DFT results

1. CuCd2BSe4 (I-42m): r²SCAN+rVV10 formation energy -0.4 eV per atom
2. Ba2CaTeO6 (Fm-3m): HSEsol formation energy -2.5 eV per atom
3. Ni8InB15O32 (P1): r²SCAN+U formation energy -2.2 eV per atom
4. Ni3SrB (Imma): r2SCAN meta-GGA formation energy -0.2 eV per atom